{"formula": "InGaZnO4 with an amorphous structure", "case": "O atom (neighbours Ga at 1.84 Å (which has 4 O), In at 2.11 Å (5 O), In at 2.14 Å (5 O)), quenched, defect-free, sample ID 3, 1 eV broadening applied, energy calibrant: measured ZnO peak", "xc": "r²SCAN with half a core hole", "remark": "not checked against measurements; a learned potential made the glass", "O K-edge σ_abs at peak 1 of 2 [Mb]": 1.12, "cross section at the 2nd of 2 maxima in the O K-edge NEXAFS [Mb]": 0.65}
{"formula": "amorphous In-Ga-Zn-O (In:Ga:Zn = 5:1:6)", "case": "O atom (neighbours Zn at 1.94 Å (which has 4 O), In at 2.16 Å (6 O), In at 2.20 Å (5 O)), quenched, defect-free, sample ID 1, 1 eV broadening applied, energy calibrant: measured ZnO peak", "xc": "r²SCAN with a full core hole", "remark": "not checked against measurements; a learned potential made the glass", "O K-edge σ_abs at peak 1 of 4 [Mb]": 0.98, "cross section at the 2nd of 4 maxima in the O K-edge NEXAFS [Mb]": 0.60, "maximum cross-section of the 3rd of 4 peaks in the O K-edge absorption spectrum [Mb]": 0.64, "maximum cross-section of the 4th of 4 peaks in the O K-edge absorption spectrum [Mb]": 0.46}
{"formula": "amorphous In-Ga-Zn-O (In:Ga:Zn = 3:1:1)", "case": "O atom (neighbours Ga at 1.80 Å (which has 4 O), In at 2.06 Å (4 O), Zn at 2.06 Å (5 O); 3.22 Å from the defect) at an O vacancy (charge 0; the missing O was bonded to 3 In and 1 Ga; nearest metals Ga at 1.6 Å, In at 1.8 Å, In at 2.4 Å, In at 2.7 Å and In at 3.4 Å), broadened by 1 eV, energy scale aligned to the experimental peak of ZnO", "xc": "r²SCAN with a full core hole", "remark": "not checked against measurements; a learned potential made the glass", "O K-edge σ_abs at peak 1 of 3 [Mb]": 0.98, "cross section at the 2nd of 3 maxima in the O K-edge NEXAFS [Mb]": 0.62, "maximum cross-section of the 3rd of 3 peaks in the O K-edge absorption spectrum [Mb]": 0.52}
{"formula": "In-Zn-O in the amorphous phase (In:Zn at. ratio 1:1)", "case": "O atom (of a hydroxyl; neighbours Zn at 2.08 Å (which has 4 O), Zn at 2.08 Å (4 O), Zn at 2.23 Å (4 O); H at 0.971 Å; 0.97 Å from the defect) at interstitial H (charge +1; as a hydroxyl; nearest metals Zn at 2.5 Å, Zn at 2.6 Å, Zn at 2.6 Å, Zn at 2.7 Å and Zn at 2.7 Å), broadened by 1 eV, energy scale aligned to the experimental peak of ZnO", "xc": "LAK with a full core hole on r²SCAN geometries", "remark": "not checked against measurements; a learned potential made the glass; the structure isn't a minimum in HSE06; includes a lasting rearrangement of the glass", "O K-edge σ_abs at peak 1 of 2 [Mb]": 1.81, "cross section at the 2nd of 2 maxima in the O K-edge NEXAFS [Mb]": 0.55}
{"formula": "In-Ga-O in the amorphous phase (In:Ga at. ratio 1:1)", "case": "O atom (neighbours Ga at 1.84 Å (which has 4 O), Ga at 1.85 Å (4 O), In at 2.10 Å (6 O)), quenched, defect-free, sample ID 4, 1 eV broadening applied, energy calibrant: measured ZnO peak", "xc": "r²SCAN with a full core hole", "remark": "not checked against measurements; a learned potential made the glass", "O K-edge σ_abs at peak 1 of 3 [Mb]": 0.86, "cross section at the 2nd of 3 maxima in the O K-edge NEXAFS [Mb]": 0.98, "maximum cross-section of the 3rd of 3 peaks in the O K-edge absorption spectrum [Mb]": 0.40}
{"formula": "amorphous Ga2O3", "case": "O atom (neighbours Ga at 1.86 Å (which has 4 O), Ga at 1.88 Å (4 O), Ga at 1.94 Å (6 O)), defect-free, quenched sample 2, 1 eV broadening, energy scale calibrated to ZnO's measured peak", "xc": "LAK with a full core hole on r²SCAN geometries", "remark": "not checked against measurements; a learned potential made the glass", "O K-edge σ_abs at peak 1 of 4 [Mb]": 1.19, "cross section at the 2nd of 4 maxima in the O K-edge NEXAFS [Mb]": 1.03, "maximum cross-section of the 3rd of 4 peaks in the O K-edge absorption spectrum [Mb]": 0.35, "maximum cross-section of the 4th of 4 peaks in the O K-edge absorption spectrum [Mb]": 0.36}
{"formula": "amorphous In-Ga-Zn-O (In:Ga:Zn = 1:3:2)", "case": "O atom (neighbours Ga at 1.85 Å (which has 4 O), Ga at 1.89 Å (4 O), Zn at 1.98 Å (4 O)), quenched, defect-free, sample ID 1, 1 eV broadening applied, energy calibrant: measured ZnO peak", "xc": "LAK with a full core hole on r²SCAN geometries", "remark": "not checked against measurements; a learned potential made the glass", "O K-edge σ_abs at peak 1 of 3 [Mb]": 1.44, "cross section at the 2nd of 3 maxima in the O K-edge NEXAFS [Mb]": 0.53, "maximum cross-section of the 3rd of 3 peaks in the O K-edge absorption spectrum [Mb]": 0.36}
{"formula": "amorphous In-Ga-Zn-O (In:Ga:Zn = 1:3:6)", "case": "O atom (neighbours Ga at 1.84 Å (which has 4 O), Zn at 1.93 Å (4 O), Zn at 1.97 Å (4 O), Zn at 2.39 Å (5 O)), quenched, defect-free, sample ID 1, 1 eV broadening applied, energy calibrant: measured ZnO peak", "xc": "LAK with a full core hole on r²SCAN geometries", "remark": "not checked against measurements; a learned potential made the glass", "O K-edge σ_abs at peak 1 of 3 [Mb]": 1.20, "cross section at the 2nd of 3 maxima in the O K-edge NEXAFS [Mb]": 0.51, "maximum cross-section of the 3rd of 3 peaks in the O K-edge absorption spectrum [Mb]": 0.48}
{"formula": "amorphous In-Ga-Zn-O (In:Ga:Zn = 10:1:1)", "case": "O atom (neighbours Zn at 1.94 Å (which has 4 O), Ga at 1.99 Å (5 O), In at 2.19 Å (6 O), In at 2.37 Å (6 O); 1.52 Å from the defect) at an O vacancy (charge +2; the missing O was bonded to 3 In and 1 Zn; nearest metals Zn at 2.1 Å, In at 2.2 Å, In at 2.3 Å, In at 2.3 Å and Ga at 3.4 Å), broadened by 1 eV, energy scale aligned to the experimental peak of ZnO", "xc": "r²SCAN with a full core hole", "remark": "not checked against measurements; a learned potential made the glass", "O K-edge σ_abs at peak 1 of 2 [Mb]": 1.47, "cross section at the 2nd of 2 maxima in the O K-edge NEXAFS [Mb]": 0.65}
{"formula": "amorphous In-Ga-Zn oxide (In:Ga:Zn = 1:2:1)", "case": "O atom (neighbours Ga at 1.85 Å (which has 4 O), Zn at 1.90 Å (4 O), Zn at 1.97 Å (5 O)), defect-free, quenched sample 3, 1 eV broadening, energy scale calibrated to ZnO's measured peak", "xc": "r²SCAN with half a core hole", "remark": "not checked against measurements; a learned potential made the glass", "O K-edge σ_abs at peak 1 of 2 [Mb]": 1.27, "cross section at the 2nd of 2 maxima in the O K-edge NEXAFS [Mb]": 0.76}